Computed values

the Σ55 (9-52)[11-2] symmetric tilt grain boundary in fcc Cu by DFT (PBEsol) (remark: the same calculation in r2SCAN missed its lab check; may depend on the cell's size) -> specific grain boundary energy 0.908 J/m2